Simulation summary

product complex of the gas-phase protolysis Cu(P(CH3)3)Cp + HCOOH → Cu(P(CH3)3)(HCOO) + CpH, singlet by ωB97X-D3(BJ) → ΔS with respect to the free reactants at 298 K and 1 bar -161.2 J/(mol K), Hirshfeld charge of the first reactant fragment 0.46 e
post-reactive complex in the gas-phase reaction of HfH2I2 with H2 to give HfH3I and HI, singlet by ωB97X-D3(BJ) → ΔS with respect to the free reactants at 298 K and 1 bar -102.2 J/(mol K), Hirshfeld charge of the first reactant fragment 0.11 e
product complex for the gas-phase ligand-exchange reaction WH(CH3)5 + SiH4 → WH2(CH3)4 + SiH3CH3, singlet by ωB97X-D3(BJ) → ΔS with respect to the free reactants at 298 K and 1 bar -163.6 J/(mol K), W···Si separation in the additional bonding contact between the reactants 2.67 angstrom, Mayer bond order of the additional W–Si bond between the two reactants 0.59, W···H separation in the additional bonding contact between the reactants 1.74 angstrom, Mayer bond order of the additional W–H bond between the two reactants 0.60, H···Si separation in the additional bonding contact between the reactants 1.79 angstrom
reactant-side complex (gas-phase insertion, SiCl(CH3)3 + SiHCl → CH3Si(CH3)2SiHCl2), singlet by ωB97X-D3(BJ) → ΔS with respect to the free reactants at 298 K and 1 bar -148.4 J/(mol K), Hirshfeld charge of the first reactant fragment 0.22 e
the product complex of the gas-phase ligand exchange Hf(N(CH3)2)3Cp + AlH3 → HfH(N(CH3)2)2Cp + AlH2(N(CH3)2), singlet by ωB97X-D3(BJ) → ΔS with respect to the free reactants at 298 K and 1 bar -188.8 J/(mol K), N···Al separation in the additional bonding contact between the reactants 1.92 angstrom, Mayer bond order of the additional N–Al bond between the two reactants 0.68, Hirshfeld charge of the first reactant fragment 0.23 e
reactant-side complex in the gas-phase protolytic ligand exchange YCl3 + (CH3)2NNH2 → Y(CH3N(CH3)NH)Cl2 + HCl, singlet by ωB97X-D3(BJ) → ΔS with respect to the free reactants at 298 K and 1 bar -165.4 J/(mol K), Hirshfeld charge of the first reactant fragment -0.44 e
product complex in the SiHI2 + NH3 abstraction channel of the gas-phase SiH2I2 + NH2 reaction, doublet by ωB97X-D3(BJ) → ΔS with respect to the free reactants at 298 K and 1 bar -117.4 J/(mol K), Si···N separation in the additional bonding contact between the reactants 2.46 angstrom, Mayer bond order of the additional Si–N bond between the two reactants 0.25, Hirshfeld charge of the first reactant fragment -0.07 e, summed atomic spin populations Σρ_spin of the reactant 1 fragment 0.91
reactant complex of the gas-phase reaction Hf(CH3)2Cp2 + Si(OH)3(Si(OH)3) → Hf(Si(OH)3)(CH3)2Cp + Si(OH)3(cyclo[CHCHCHCHCH]), singlet; second reactant: a molecular model of an oxygen vacancy, which is an Si-Si bond; surface modeled: silica by ωB97X-D3(BJ) → ΔS with respect to the free reactants at 298 K and 1 bar -191.5 J/(mol K), Hirshfeld charge of the first reactant fragment 0.00 e
an intermediate of the gas-phase insertion TiI4 + GeH2 → Ti(GeH2I)I3, singlet, with both the old and the new bonds by ωB97X-D3(BJ) → ΔS with respect to the free reactants at 298 K and 1 bar -149.1 J/(mol K), I···Ge separation in the additional bonding contact between the reactants 2.76 angstrom, Mayer bond order of the additional I–Ge bond between the two reactants 0.47, Hirshfeld charge of the first reactant fragment -0.15 e
product complex of the gas-phase ligand exchange Pt(acac)2 + Al(CH3)2Cl → Pt(acac)Cl + Al(acac)(CH3)2, singlet; acac: acetylacetonate by ωB97X-D3(BJ) → ΔS with respect to the free reactants at 298 K and 1 bar -175.9 J/(mol K), Hirshfeld charge of the first reactant fragment 0.23 e
reactant complex of the gas-phase ligand exchange NbH3Cp2 + Zn(C2H5)2 → NbH2(C2H5)Cp2 + ZnH(C2H5), singlet by ωB97X-D3(BJ) → ΔS with respect to the free reactants at 298 K and 1 bar -189.4 J/(mol K), Nb···Zn separation in the additional bonding contact between the reactants 3.11 angstrom, Mayer bond order of the additional Nb–Zn bond between the two reactants 0.26, H···Zn separation in the additional bonding contact between the reactants 1.97 angstrom, Mayer bond order of the additional H–Zn bond between the two reactants 0.17, Hirshfeld charge of the first reactant fragment 0.27 e
reactant complex of the gas-phase oxidative addition Ru(Me-amd)2(CO) + Si2H6 → Ru(Me-amd)2(SiH3)2(CO), singlet; Me-amd: N,N'-dimethylacetamidinate by ωB97X-D3(BJ) → ΔS with respect to the free reactants at 298 K and 1 bar -188.5 J/(mol K), Ru···H separation in the additional bonding contact between the reactants 1.61 angstrom, Mayer bond order of the additional Ru–H bond between the two reactants 0.55, Hirshfeld charge of the first reactant fragment 0.16 e
the product complex of the gas-phase ligand exchange RhF6 + SiH3N(CH3)2 → Rh(N(CH3)2)F5 + SiH3F, quartet by ωB97X-D3(BJ) → ΔS with respect to the free reactants at 298 K and 1 bar -124.0 J/(mol K), Hirshfeld charge of the first reactant fragment -0.51 e, summed atomic spin populations Σρ_spin of the reactant 1 fragment 2.03
intermediate of the gas-phase ligand exchange Cu(P(CH3)3)Cp + AlCl3 → Cu(P(CH3)3)Cl + AlCpCl2, singlet, with both the old and the new bonds by ωB97X-D3(BJ) → ΔS with respect to the free reactants at 298 K and 1 bar -178.7 J/(mol K), Hirshfeld charge of the first reactant fragment 0.34 e
the reactant complex of the gas-phase ligand exchange IrH2F4 + AlH3 → IrH3F3 + AlH2F, doublet by ωB97X-D3(BJ) (remark: a species has a lower, rearranged form) → ΔS with respect to the free reactants at 298 K and 1 bar -141.3 J/(mol K)
reactant-side complex (gas-phase insertion, Al(CH3)2Cl + SiHCl → Al(SiHClCH3)(CH3)Cl), singlet by ωB97X-D3(BJ) → ΔS with respect to the free reactants at 298 K and 1 bar -177.1 J/(mol K), Al···Cl separation in the additional bonding contact between the reactants 2.31 angstrom, Mayer bond order of the additional Al–Cl bond between the two reactants 0.60, Cl···Si separation in the additional bonding contact between the reactants 2.31 angstrom, Mayer bond order of the additional Cl–Si bond between the two reactants 0.69, Hirshfeld charge of the first reactant fragment 0.01 e